DFT results

TiO2-terminated tetragonal SrTiO3(001), initially bare, with 7.4 O per nm² each replaced by 2 Cl (1.21 nm² cell) was studied in rev-vdW-DF2//r2SCAN+rVV10 (remark: a rebuilt layer, which a real surface needn't reach), where its modification-induced vacuum level shift, measured against the potential deep inside the slab equals 1.10 eV.

the acid dissociation [La(C6H5O7)(H2O)6] ⇌ [La(C6H5O7)(OH)(H2O)5]⁻ + H⁺ in water (ligand, in any protonation state: citrate) was studied in ωB97M-V/SMD//B3LYP-D4 with 12 explicit outer waters (remark: this method missed its lab check; the method's mean absolute error on like measurements is 1.6 log units), where its dissociation constant (pKa, 25 °C) equals 12.3 and its standard Gibbs free energy change for the reaction at 25 °C equals 70.2 kJ/mol.

An ordered monolayer of the alcohol C10H5F17O (R-OH → RO* + ½ H2, R = 1H,1H,2H,2H-perfluorodecyl) on pristine TiN(100) (2.8 molecules per nm², 1 per cell) was studied in optB88-vdW on rev-vdW-DF2 geometries (remark: this kind of calculation missed its lab check; such changes were mostly too negative; noisy by about 0.05 eV), where its work function difference (coated minus uncoated) equals 0.84 eV.

Within TASK, nitrogen vacancy near the SiO2/GaN(1-100) interface (0.5 Å into the GaN from interface 1, at a site bonded to 3 Ga + 1 Si) (remark: one site in one model; shallow levels aren't counted; the defect moves or rebonds away from this site; includes a wider rearrangement of the stack) is found to have a stable defect charge at EF − EV = 0, with EV that of GaN of 3 e and a q(EF = E_CBM), GaN of -1 e.